[r2SCAN+rVV10] Ta(110) (clean surface), surface Ta atom (bonded to 2 H and 10 Ta, and to Si of the adsorbate; 0.1 Å above the adsorbate-free surface's top heavy atom) beside the adsorbed product of the step SiH3* → SiH2* + H* (earlier: SiH4 dissociates at its bond to H), coverage 0.81 per nm² (remark: the product may have lower forms): shortest bond length Ta-H = 2.04 Å, longest bond length Ta-H = 2.07 Å, shortest bond length Ta-Ta = 2.84 Å, longest bond length Ta-Ta = 3.38 Å, bond length Ta-Si (to the adsorbate) = 3.00 Å